Computed values

Q: What does rev-vdW-DF2 give for solid Ga(iPr-amd)2Cl (molecular crystal in the C2/c structure, primitive cell of 2 formula units)?
A: The mean Ga-Cl bond length is 2.233 Å, the mean Ga-N bond length is 2.060 Å, the shortest intermolecular Cl-H contact is 2.77 Å, the shortest intermolecular C-C contact is 3.34 Å, the shortest intermolecular H-H contact is 2.22 Å and the shortest intermolecular Ga-C contact is 4.34 Å.

Task: estimate the rev-vdW-DF2 result for the Ga(C4H10O)Cl3 crystal (C4H10O: SMILES CCOCC) (hypothetical molecular crystal built by substitution into the Al analogue's structure, P21/c, 4 f.u. per primitive cell).
Answer: mean Ga-Cl bond length 2.167 Å, mean Ga-O bond length 1.962 Å, shortest intermolecular Cl-Cl contact 3.38 Å, shortest intermolecular Cl-H contact 2.79 Å, shortest intermolecular H-H contact 2.30 Å and shortest intermolecular Ga-C contact 4.03 Å

Q: What does rev-vdW-DF2 give for solid Ga(py)Cl2H (molecular crystal, space group P-1, 4 formula units per primitive cell)?
A: The mean Ga-Cl bond length is 2.216 Å, the mean Ga-N bond length is 2.014 Å, the shortest intermolecular Cl-H contact is 2.70 Å, the shortest intermolecular C-C contact is 3.36 Å, the shortest intermolecular Cl-C contact is 3.41 Å and the shortest intermolecular Ga-Ga contact is 4.05 Å.

Task: estimate the rev-vdW-DF2 result for solid Ga2(NEt2)2(tBu)2Cl2 (molecular crystal, SG P-1, 1 f.u./primitive cell).
Answer: mean Ga-Cl bond length 2.245 Å, mean Ga-C bond length 2.006 Å, mean Ga-N bond length 2.036 Å, shortest intermolecular H-H contact 2.29 Å, shortest intermolecular Cl-H contact 2.91 Å and shortest intermolecular Cl-C contact 3.57 Å

Q: What does rev-vdW-DF2 give for solid Ga(C3H9As)Cl3 (C3H9As has SMILES C[As](C)C) (molecular crystal, space group P21/m, 2 formula units per primitive cell)?
A: The mean Ga-Cl bond length is 2.203 Å, the mean Ga-As bond length is 2.457 Å, the shortest intermolecular Cl-H contact is 2.66 Å, the shortest intermolecular Cl-C contact is 3.62 Å, the shortest intermolecular As-Cl contact is 3.93 Å and the shortest intermolecular Ga-Cl contact is 4.05 Å.